Simulation summary

## monoclinic Ta₉Pd₂₅Si₂ (Cm), dopants on nearby sites
PBEsol results
density of states within about 0.4 eV of the Fermi level: 0.489 states/eV per atom